{"formula": "calcium difluoride", "sg": "#225", "case": "uniaxial strain ε = +1% along [001]", "xc": "r2SCAN+D3(BJ)", "elastic strain energy [meV atom⁻¹]": 0.597, "applied uniaxial stress (σ > 0 for tension) [GPa]": 1.506}
{"formula": "ordered Ge0.75Si0.25", "sg": "#166", "case": "+1.5% (0001) biaxial strain", "xc": "PBE", "elastic strain energy [meV atom⁻¹]": 5.241, "average of the two in-plane principal stresses (tension taken as positive) [GPa]": 2.340}